Calculated properties

At the r2SCAN+rVV10 shifted to the HSE06 gap level, the barium cerium silver chloride BaCeAg2Cl8 (space group P-1) shows a refractive index at long wavelengths of 2.22, an electronic permittivity of 4.95, a refractive index at 589 nm of 2.01, a birefringence at long wavelengths of 0.235, a birefringence at 589 nm of 0.276 and an onset of direct absorption at 1 per μm of 1.43 eV.

According to r2SCAN+rVV10 shifted to the HSE06 gap, the zirconium iodide ZrI4 (space group C2/c) has a refractive index at long wavelengths of 2.36, an electronic permittivity of 5.57, a refractive index at 589 nm of 2.63, a birefringence at long wavelengths of 0.071, a birefringence at 589 nm of 0.102 and an onset of direct absorption at 1 per μm of 2.69 eV.

According to r2SCAN+U+rVV10 shifted to the HSE06 gap, Fe2AgI2Br6 (space group P-1) has a refractive index at long wavelengths of 2.79, an electronic permittivity of 7.76, a refractive index at 589 nm of 2.19, a birefringence at long wavelengths of 1.638, a birefringence at 589 nm of 0.583 and an onset of direct absorption at 1 per μm of 1.10 eV.

At the r2SCAN+U shifted to the HSE06 gap level, SrWF5 (space group C2/c) shows a refractive index at long wavelengths of 1.50, an electronic permittivity of 2.25, a refractive index at 589 nm of 1.51, a birefringence at long wavelengths of 0.013, a birefringence at 589 nm of 0.014 and a Abbe number of 59.

At the r2SCAN+rVV10 shifted to the HSE06 gap level, the sodium calcium scandium bromide NaCaScBr6 (space group P-31c) shows a refractive index at long wavelengths of 1.83, an electronic permittivity of 3.35, a refractive index at 589 nm of 1.88, a birefringence at long wavelengths of 0.012, a birefringence at 589 nm of 0.012 and a Abbe number of 25.

At the r2SCAN+rVV10 shifted to the HSE06 gap level, UBr2Cl2 (space group C2/m) shows a refractive index at long wavelengths of 1.90, an electronic permittivity of 3.59, a refractive index at 589 nm of 1.95, a birefringence at long wavelengths of 0.151, a birefringence at 589 nm of 0.177 and a Abbe number of 19.

At the r2SCAN shifted to the HSE06 gap level, Mg4ZrN4 (space group P-1) shows a refractive index at long wavelengths of 2.31, an electronic permittivity of 5.34, a refractive index at 589 nm of 2.43, a birefringence at long wavelengths of 0.088, a birefringence at 589 nm of 0.092 and an onset of direct absorption at 1 per μm of 2.77 eV.

At the r2SCAN shifted to the HSE06 gap level, the barium ruthenium iridium oxide Ba20Ru11IrO48 (space group Pm) shows a refractive index at long wavelengths of 2.29, an electronic permittivity of 5.23, a refractive index at 589 nm of 2.54, a birefringence at long wavelengths of 0.268, a birefringence at 589 nm of 0.507 and an onset of direct absorption at 1 per μm of 1.73 eV.

At the r2SCAN+rVV10 shifted to the HSE06 gap level, the francium cadmium gold sulfide FrCdAuS2 (space group Cmme) shows a refractive index at long wavelengths of 2.28, an electronic permittivity of 5.21, a refractive index at 589 nm of 2.40, a birefringence at long wavelengths of 0.078, a birefringence at 589 nm of 0.088 and a Abbe number of 15.

At the r2SCAN+rVV10 shifted to the HSE06 gap level, the rubidium sodium holmium chloride Rb2NaHoCl6 (space group I4/m) shows a refractive index at long wavelengths of 1.65, an electronic permittivity of 2.73, a refractive index at 589 nm of 1.67, a birefringence at long wavelengths of 0.005, a birefringence at 589 nm of 0.005 and a Abbe number of 45.

According to r2SCAN+rVV10 shifted to the HSE06 gap, SiAsSe3 (space group R-3) has a refractive index at long wavelengths of 2.98, an electronic permittivity of 8.88, a refractive index at 589 nm of 3.49, a birefringence at long wavelengths of 0.325, a birefringence at 589 nm of 0.399 and an onset of direct absorption at 1 per μm of 2.21 eV.

According to r2SCAN+U shifted to the HSE06 gap, the magnesium manganese oxide Mg3MnO4 (space group Pmmm) has a refractive index at long wavelengths of 1.80, an electronic permittivity of 3.22, a refractive index at 589 nm of 1.82, a birefringence at long wavelengths of 0.021, a birefringence at 589 nm of 0.023 and a Abbe number of 46.